Computed values

According to DFT-PBE, Ag₂GaAlO₄ (P6̄m2) (+0.8% isotropic strain within the (101̄0) plane) has a theoretical smallest direct gap of 1.768 eV.

At the DFT-PBE level, Pd shows a bulk modulus of 169 GPa. In experiments on Pd (Fm-3m), the bulk modulus is 176 GPa (cast).